Computed values

crystal  case  method  remark  lower limit of log10 of the uptake rate on Ru(0001) over that on TiO2 (250 °C)  lower limit of log10 of the uptake rate on Ru(0001) over that on TiO2 (350 °C)  upper limit of log10 of the uptake rate on Ru(0001) over that on TiO2 (250 °C)  upper limit of log10 of the uptake rate on Ru(0001) over that on TiO2 (350 °C)
bare Ru(0001) versus amorphous TiO2 with 4.1 OH per nm²  initial uptake of tricarbonyl(trimethylenemethane)ruthenium after the inhibitor acetic acid (100 Pa; a layer with a one-molecule gap in each cell wherever it stays), precursor at 10 Pa  transition-state theory on optB88-vdW//r2SCAN+rVV10 (no better than guessing on published processes)  r2SCAN+rVV10 missed its lab check on sticking probabilities; first steps on ideal surfaces, not a film's selectivity; one patch of a glass that a learned potential made; the limits are for a further step that takes 1 s or no time; this approach missed its lab check on selectivity; uptake on Ru(0001) is rough  -15.0  -12.6  -13.9  -9.6